Simulation summary

formula, system, method, remark, result
amorphous indium gallium oxide with an atomic In:Ga ratio of 1:1, "O atom (neighbours Ga at 1.86 Å (which has 4 O), Ga at 1.90 Å (4 O), Ga at 1.92 Å (4 O); 2.61 Å from the defect) at an O vacancy (charge 0; the missing O was bonded to 2 In and 1 Ga; nearest metals In at 1.6 Å, In at 1.8 Å, Ga at 2.2 Å, Ga at 3.6 Å and Ga at 3.7 Å)", r²SCAN with half a core hole, such values missed their lab check; a learned potential made the glass, "O K-edge XANES onset shift (same atom, with defect minus without) -0.01 eV; O K-edge XAS spectral centroid relative to that of the same atom in the absence of the defect -0.22 eV"
amorphous InGaZnO_x (In/Ga/Zn molar ratio 1/3/2), O atom (of those within 4 Å) whose 1s level changes most at an O vacancy (charge +2), LAK with a full core hole on r²SCAN geometries, such values missed their lab check; a learned potential made the glass; some sites include a lasting rearrangement of the glass, "mean shift of the O K-edge absorption onset for the 5 sites coordinated by 2 Ga and 1 Zn, relative to the same atom in the defect-free structure -0.54 eV; shift of the onset of the O K-edge absorption (relative to the same atom without the defect, mean over the 3 sites where it's bonded to 3 Ga) -0.19 eV; shift of the onset of the O K-edge absorption (relative to the same atom without the defect, mean over the 3 sites where it's bonded to 1 In, 2 Ga and 1 Zn) 0.35 eV; ⟨ΔE_centroid⟩ (O K-edge XAS, same atom with defect minus without, mean over 16 sites) -0.09 eV; shift of the intensity-weighted mean energy of the oxygen K-edge absorption from the same atom's defect-free value, minimum over 16 sites -0.67 eV; defect-induced shift of the O K-edge XAS centroid for the same atom (highest of 16 sites) 0.43 eV"
amorphous In-Ga-Zn oxide (In:Ga:Zn = 1:1:4), "O atom (of a hydroxyl; neighbours Zn at 1.99 Å (which has 4 O), Zn at 2.04 Å (5 O), Zn at 2.14 Å (5 O); H at 0.984 Å; 0.98 Å from the defect) at interstitial H (charge +1; as a hydroxyl; nearest metals Zn at 2.3 Å, Zn at 2.4 Å, Zn at 2.4 Å, Zn at 2.6 Å and Zn at 2.7 Å)", r²SCAN with a full core hole, such values missed their lab check; a learned potential made the glass; includes a lasting rearrangement of the glass, "O K-edge XANES onset shift (same atom, with defect minus without) 1.86 eV; O K-edge XAS spectral centroid relative to that of the same atom in the absence of the defect 0.41 eV"
non-crystalline InGaZnO₄, "O atom (neighbours Ga at 1.90 Å (which has 5 O), In at 2.09 Å (6 O), In at 2.10 Å (5 O); 2.55 Å from the defect) at an O vacancy (charge +2; the missing O was bonded to 2 In and 1 Zn; nearest metals Zn at 2.1 Å, In at 2.2 Å, In at 2.4 Å, Ga at 3.1 Å and Ga at 3.4 Å)", r²SCAN with a full core hole, such values missed their lab check; a learned potential made the glass, "O K-edge XANES onset shift (same atom, with defect minus without) -0.16 eV; O K-edge XAS spectral centroid relative to that of the same atom in the absence of the defect -0.40 eV"
amorphous InGaZnO_x (In/Ga/Zn molar ratio 3/1/2), "O atom (neighbours In at 2.09 Å (which has 5 O), In at 2.16 Å (6 O), In at 2.19 Å (6 O); 3.59 Å from the defect) at an O vacancy (charge +2; the missing O was bonded to 2 In and 1 Ga; nearest metals Ga at 2.4 Å, In at 2.6 Å, Ga at 3.2 Å, In at 3.3 Å and Zn at 3.4 Å)", r²SCAN with a full core hole, such values missed their lab check; a learned potential made the glass, "O K-edge XANES onset shift (same atom, with defect minus without) 0.26 eV; O K-edge XAS spectral centroid relative to that of the same atom in the absence of the defect 0.02 eV"
amorphous InGaZnO_x (In/Ga/Zn molar ratio 10/1/1), "O atom (neighbours Ga at 1.87 Å (which has 4 O), In at 2.09 Å (5 O), In at 2.10 Å (4 O); 2.35 Å from the defect) at an O vacancy (charge 0; the missing O was bonded to 3 In; nearest metals In at 1.7 Å, In at 2.1 Å, In at 2.1 Å, In at 3.1 Å and In at 3.6 Å)", LAK with a full core hole on r²SCAN geometries, such values missed their lab check; a learned potential made the glass, "O K-edge XANES onset shift (same atom, with defect minus without) -0.42 eV; O K-edge XAS spectral centroid relative to that of the same atom in the absence of the defect 0.02 eV"
amorphous indium zinc oxide with an atomic In:Zn ratio of 1:3, "O atom (neighbours Zn at 1.93 Å (which has 4 O), Zn at 1.94 Å (4 O), Zn at 1.97 Å (4 O), Zn at 1.97 Å (4 O); 2.82 Å from the defect) at an O vacancy (charge 0; the missing O was bonded to 1 In and 3 Zn; nearest metals Zn at 1.7 Å, In at 1.9 Å, Zn at 2.1 Å, Zn at 2.4 Å and Zn at 3.2 Å)", LAK with a full core hole on r²SCAN geometries, such values missed their lab check; a learned potential made the glass; it may ionize in a larger cell, "O K-edge XANES onset shift (same atom, with defect minus without) -0.09 eV; O K-edge XAS spectral centroid relative to that of the same atom in the absence of the defect 0.07 eV"
amorphous indium zinc oxide with an atomic In:Zn ratio of 1:1, "O atom (of a hydroxyl; neighbours In at 2.12 Å (which has 5 O), In at 2.16 Å (5 O), Zn at 2.46 Å (5 O); H at 1.040 Å; 1.04 Å from the defect) at interstitial H (charge +1; as a hydroxyl; nearest metals Zn at 2.4 Å, In at 2.5 Å, Zn at 2.6 Å, In at 2.7 Å and Zn at 2.7 Å)", r²SCAN with half a core hole, such values missed their lab check; a learned potential made the glass; includes a lasting rearrangement of the glass, "O K-edge XANES onset shift (same atom, with defect minus without) 1.59 eV; O K-edge XAS spectral centroid relative to that of the same atom in the absence of the defect 1.93 eV"